Simulation summary

compound	system	theory	remark	result
non-crystalline In-Zn oxide of metal composition In:Zn = 5:1	O atom (bonded to 4 In at 2.14 to 2.21 Å), non-defective cell, melt-quench realization 5	r2SCAN with semicore states	such values missed their lab check; a learned potential made the glass	¹⁷O quadrupole coupling constant (C_Q) 2.67 MHz
amorphous Ga-Zn oxide (Ga:Zn = 2:1)	O atom (bonded to 3 Ga at 1.86 to 1.90 Å), defect-free, quenched sample 8	r2SCAN with semicore states	such values missed their lab check; a learned potential made the glass	¹⁷O quadrupole coupling constant (C_Q) 5.37 MHz
amorphous 1:2:1 indium-gallium-zinc oxide	O atom (bonded to 1 In and 2 Ga at 1.81 to 2.35 Å), non-defective cell, melt-quench realization 5	LAK on r2SCAN geometries	such values missed their lab check; a learned potential made the glass; the sign means little, as η is near 1	¹⁷O quadrupole coupling constant (C_Q) -4.68 MHz
amorphous In-Ga oxide (In:Ga = 3:1)	O atom (bonded to 3 In and 1 Ga; 2.84 Å from the defect) at an O vacancy (charge 0; the missing O was bonded to 3 In and 1 Ga; nearest metals In at 1.7 Å, In at 2.0 Å, Ga at 2.4 Å, In at 2.7 Å and In at 3.6 Å)	HSE06 on r2SCAN geometries	such values missed their lab check; a learned potential made the glass; the sign means little, as η is near 1	¹⁷O quadrupole coupling constant (C_Q) 2.49 MHz
am-Ga<sub>2</sub>O<sub>3</sub>	O atom (bonded to 3 Ga; 3.36 Å from the defect) at interstitial H (charge +1; as a hydroxyl; nearest metals Ga at 2.5 Å, Ga at 2.5 Å, Ga at 2.8 Å, Ga at 2.9 Å and Ga at 3.2 Å)	LAK on r2SCAN geometries	such values missed their lab check; a learned potential made the glass; includes a lasting rearrangement of the glass	¹⁷O quadrupole coupling constant (C_Q) 6.17 MHz
amorphous 2:3:1 indium-gallium-zinc oxide	O atom (of a hydroxyl; neighbours Ga at 1.96 Å (which has 5 O), Ga at 2.09 Å (5 O), In at 2.19 Å (6 O); H at 0.989 Å; 0.99 Å from the defect) at interstitial H (charge +1; as a hydroxyl; nearest metals Ga at 2.6 Å, Ga at 2.6 Å, In at 2.7 Å, Zn at 2.8 Å and Ga at 2.8 Å)	LAK on r2SCAN geometries	such values missed their lab check; a learned potential made the glass; includes a lasting rearrangement of the glass	¹⁷O quadrupole coupling constant (C_Q) -4.94 MHz; η<sub>Q</sub> 0.39
amorphous 2:1:2 indium-gallium-zinc oxide	O atom (bonded to 4 In at 2.05 to 2.20 Å), non-defective cell, melt-quench realization 7	r2SCAN with semicore states	such values missed their lab check; a learned potential made the glass	¹⁷O quadrupole coupling constant (C_Q) -2.29 MHz
amorphous 3:2:1 indium-gallium-zinc oxide	O atom (bonded to 3 In and 1 Zn; 3.76 Å from the defect) at an O vacancy with one H 2.9 Å away (charge -1; as H on metal; the missing O was bonded to 1 In, 1 Ga and 2 Zn; the metals nearest to the vacant site are Ga at 1.7 Å, In at 1.9 Å, Zn at 2.2 Å, Zn at 2.3 Å and In at 3.6 Å)	DFT-r2SCAN	such values missed their lab check; a learned potential made the glass; it may ionize in a larger cell; metals trap two of the electrons, and in HSE06 such forms are almost never as stable as charge +1	¹⁷O quadrupole coupling constant (C_Q) 2.68 MHz; η<sub>Q</sub> 0.79
amorphous 1:3:6 indium-gallium-zinc oxide	O atom (bonded to 1 In, 1 Ga and 2 Zn; 2.90 Å from the defect) at two interstitial H from a split H2 (charge 0; as one H on metal and a hydroxyl; the metals nearest to either H are Zn at 1.7 Å, Zn at 1.8 Å, Ga at 2.3 Å, Zn at 2.5 Å and In at 2.7 Å)	DFT-r2SCAN	such values missed their lab check; a learned potential made the glass	¹⁷O quadrupole coupling constant (C_Q) -2.53 MHz; η<sub>Q</sub> 0.87
amorphous 5:1:3 indium-gallium-zinc oxide	O atom (bonded to 4 In; 2.97 Å from the defect) at interstitial H (charge +1; as a hydroxyl; nearest metals Zn at 2.6 Å, In at 2.6 Å, In at 2.7 Å, In at 2.7 Å and In at 2.8 Å)	LAK on r2SCAN geometries	such values missed their lab check; a learned potential made the glass	¹⁷O quadrupole coupling constant (C_Q) 1.64 MHz
non-crystalline In-Ga oxide of metal composition In:Ga = 1:1	O atom (bonded to 2 In and 2 Ga; 3.56 Å from the defect) at an O vacancy holding one H (charge -1; as H on metal; the missing O was bonded to 3 In and 1 Ga; nearest metals Ga at 1.7 Å, In at 2.0 Å, In at 2.4 Å, In at 2.7 Å and In at 2.9 Å)	LAK on r2SCAN geometries	such values missed their lab check; a learned potential made the glass; the structure isn't a minimum in HSE06; it may ionize in a larger cell; metals trap two of the electrons, and in HSE06 such forms are almost never as stable as charge +1; the sign means little, as η is near 1	¹⁷O quadrupole coupling constant (C_Q) 1.86 MHz
amorphous In-Ga-Zn oxide (In:Ga:Zn = 1:4:1)	O atom (bonded to 1 In, 2 Ga and 1 Zn; 3.20 Å from the defect) at interstitial H (charge -1; as a hydroxyl; nearest metals Ga at 2.5 Å, Ga at 2.6 Å, In at 2.8 Å, Ga at 2.8 Å and Ga at 3.6 Å)	HSE06 on r2SCAN geometries	such values missed their lab check; a learned potential made the glass; metals trap two of the electrons, and in HSE06 such forms are almost never as stable as charge +1	¹⁷O quadrupole coupling constant (C_Q) -2.04 MHz
non-crystalline Ga-Zn oxide of metal composition Ga:Zn = 1:1	O atom (bonded to 1 Ga and 2 Zn; 2.69 Å from the defect) at an O vacancy holding two H (charge 0; as two H on metals; the missing O was bonded to 2 Ga and 1 Zn; nearest metals Ga at 1.7 Å, Ga at 2.0 Å, Zn at 2.4 Å, Zn at 3.0 Å and Zn at 3.3 Å)	HSE06 on r2SCAN geometries	such values missed their lab check; a learned potential made the glass	¹⁷O quadrupole coupling constant (C_Q) 5.49 MHz
non-crystalline In-Ga oxide of metal composition In:Ga = 1:5	O atom (bonded to 3 Ga; 3.82 Å from the defect) at interstitial H (charge -1; as H on metal; nearest metals Ga at 1.9 Å, In at 1.9 Å, Ga at 3.0 Å, Ga at 3.2 Å and Ga at 3.5 Å)	DFT-r2SCAN	such values missed their lab check; a learned potential made the glass; usually not the lowest form at this charge	¹⁷O quadrupole coupling constant (C_Q) 4.82 MHz; η<sub>Q</sub> 0.53
amorphous 2:1:3 indium-gallium-zinc oxide	O atom (bonded to 1 In and 2 Zn at 1.90 to 2.12 Å), non-defective cell, melt-quench realization 6	r2SCAN with semicore states	such values missed their lab check; a learned potential made the glass	¹⁷O quadrupole coupling constant (C_Q) 3.79 MHz
amorphous 5:1:6 indium-gallium-zinc oxide	O atom (bonded to 1 In, 1 Ga and 2 Zn; 3.44 Å from the defect) at an O vacancy holding two H (charge 0; as two H on metals; the missing O was bonded to 4 Zn; nearest metals Zn at 1.9 Å, Zn at 1.9 Å, Zn at 1.9 Å, Zn at 2.2 Å and Ga at 3.5 Å)	HSE06 on r2SCAN geometries	such values missed their lab check; a learned potential made the glass	¹⁷O quadrupole coupling constant (C_Q) -1.31 MHz
non-crystalline In-Zn oxide of metal composition In:Zn = 2:1	O atom (bonded to 3 In and 1 Zn; 3.20 Å from the defect) at an O vacancy (charge 0; the missing O was bonded to 3 In and 1 Zn; nearest metals In at 1.7 Å, In at 2.2 Å, Zn at 2.3 Å, In at 2.7 Å and Zn at 3.4 Å)	HSE06 on r2SCAN geometries	such values missed their lab check; a learned potential made the glass; it may ionize in a larger cell	¹⁷O quadrupole coupling constant (C_Q) -2.56 MHz
am-InGaZnO<sub>4</sub>	O atom (bonded to 1 In, 2 Ga and 1 Zn; 3.38 Å from the defect) at an O vacancy with one H 4.1 Å away (charge -1; as H on metal; the missing O was bonded to 2 Ga and 1 Zn; the metals nearest to the vacant site are In at 2.0 Å, In at 2.1 Å, In at 2.4 Å, Ga at 2.8 Å and Ga at 3.5 Å)	LAK on r2SCAN geometries	such values missed their lab check; a learned potential made the glass; it may ionize in a larger cell; metals trap two of the electrons, and in HSE06 such forms are almost never as stable as charge +1	¹⁷O quadrupole coupling constant (C_Q) -1.95 MHz
non-crystalline In-Zn oxide of metal composition In:Zn = 1:2	O atom (bonded to 2 In and 2 Zn; 3.63 Å from the defect) at an O vacancy (charge +2; the missing O was bonded to 1 In and 3 Zn; nearest metals Zn at 1.9 Å, Zn at 2.3 Å, In at 2.3 Å, Zn at 2.6 Å and Zn at 2.9 Å)	LAK on r2SCAN geometries	such values missed their lab check; a learned potential made the glass; the sign means little, as η is near 1	¹⁷O quadrupole coupling constant (C_Q) -0.47 MHz
non-crystalline In-Zn oxide of metal composition In:Zn = 1:3	O atom (bonded to 4 Zn; 2.99 Å from the defect) at interstitial H (charge -1; as H on metal; nearest metals Zn at 1.6 Å, In at 1.9 Å, Zn at 2.7 Å, Zn at 3.0 Å and Zn at 3.1 Å)	DFT-r2SCAN	such values missed their lab check; a learned potential made the glass; usually not the lowest form at this charge; the sign means little, as η is near 1	¹⁷O quadrupole coupling constant (C_Q) -2.16 MHz; η<sub>Q</sub> 0.91
amorphous In-Zn oxide (In:Zn = 1:5)	O atom (neighbours Zn at 1.95 Å (which has 4 O), Zn at 2.02 Å (5 O), Zn at 2.06 Å (5 O), In at 2.29 Å (4 O); 2.26 Å from the defect) at an O vacancy with one H 4.0 Å away (charge -1; as H on metal; the missing O was bonded to 4 Zn; the metals nearest to the vacant site are In at 1.9 Å, Zn at 2.0 Å, Zn at 2.0 Å, Zn at 2.0 Å and In at 3.2 Å)	HSE06 on r2SCAN geometries	such values missed their lab check; a learned potential made the glass; it may ionize in a larger cell; metals trap two of the electrons, and in HSE06 such forms are almost never as stable as charge +1	¹⁷O quadrupole coupling constant (C_Q) 3.41 MHz; η<sub>Q</sub> 0.18
amorphous In-Ga-Zn oxide (In:Ga:Zn = 1:1:2)	O atom (bonded to 1 Ga and 3 Zn; 3.06 Å from the defect) (the lower in coupling of 2 such) at interstitial H (charge -1; as H on metal; nearest metals Zn at 1.6 Å, In at 1.9 Å, Ga at 2.5 Å, Ga at 3.0 Å and Ga at 3.4 Å)	DFT-r2SCAN	such values missed their lab check; a learned potential made the glass; usually not the lowest form at this charge; includes a lasting rearrangement of the glass	¹⁷O quadrupole coupling constant (C_Q) -2.31 MHz; η<sub>Q</sub> 0.20
amorphous In-Ga oxide (In:Ga = 2:1)	O atom (bonded to 3 In and 1 Ga; 3.65 Å from the defect) at interstitial H (charge +1; as a hydroxyl; nearest metals In at 2.5 Å, In at 2.7 Å, In at 2.7 Å, In at 2.8 Å and In at 2.9 Å)	DFT-r2SCAN	such values missed their lab check; a learned potential made the glass; the sign means little, as η is near 1	¹⁷O quadrupole coupling constant (C_Q) 2.79 MHz; η<sub>Q</sub> 0.96
non-crystalline Ga-Zn oxide of metal composition Ga:Zn = 1:2	O atom (bonded to 2 Ga and 2 Zn at 1.85 to 2.25 Å), non-defective cell, melt-quench realization 6	LAK on r2SCAN geometries	such values missed their lab check; a learned potential made the glass	¹⁷O quadrupole coupling constant (C_Q) -2.44 MHz
amorphous 4:1:1 indium-gallium-zinc oxide	O atom (bonded to 3 In and 1 Zn at 2.15 to 2.24 Å), non-defective cell, melt-quench realization 6	LAK on r2SCAN geometries	such values missed their lab check; a learned potential made the glass	¹⁷O quadrupole coupling constant (C_Q) -0.91 MHz
non-crystalline Ga-Zn oxide of metal composition Ga:Zn = 5:1	O atom (bonded to 3 Ga; 2.52 Å from the defect) at interstitial H (charge -1; as H on metal; nearest metals Ga at 1.7 Å, Ga at 1.8 Å, Ga at 2.8 Å, Ga at 3.0 Å and Ga at 3.6 Å)	HSE06 on r2SCAN geometries	such values missed their lab check; a learned potential made the glass; usually not the lowest form at this charge; includes a lasting rearrangement of the glass	¹⁷O quadrupole coupling constant (C_Q) 5.46 MHz
amorphous 3:1:1 indium-gallium-zinc oxide	O atom (bonded to 1 In and 2 Zn; 3.18 Å from the defect) at an O vacancy holding two H (charge 0; as two H on metals; the missing O was bonded to 2 In and 1 Ga; nearest metals In at 1.8 Å, Ga at 2.0 Å, In at 2.9 Å, Zn at 3.1 Å and In at 3.3 Å)	LAK on r2SCAN geometries	such values missed their lab check; a learned potential made the glass; includes a lasting rearrangement of the glass	¹⁷O quadrupole coupling constant (C_Q) 5.17 MHz
amorphous 2:1:1 indium-gallium-zinc oxide	O atom (bonded to 2 In and 1 Zn; 3.65 Å from the defect) at an O vacancy holding one H (charge -1; as H on metal; the missing O was bonded to 3 In and 1 Zn; nearest metals Zn at 1.7 Å, In at 1.9 Å, In at 2.0 Å, In at 2.4 Å and Ga at 3.7 Å)	HSE06 on r2SCAN geometries	such values missed their lab check; a learned potential made the glass; it may ionize in a larger cell; metals trap two of the electrons, and in HSE06 such forms are almost never as stable as charge +1	¹⁷O quadrupole coupling constant (C_Q) 4.95 MHz